Calculated properties

crystal & space group & theory & result \\
\hline
C1 F3 I1 & Cmce & HISS & calculated minimum direct band gap 5.325 eV; hole effective mass (harmonic mean over directions) 1.859 m_0 \\
Mg4 O7 Zn3 & R3m & r2SCAN & calculated minimum direct band gap 3.045 eV \\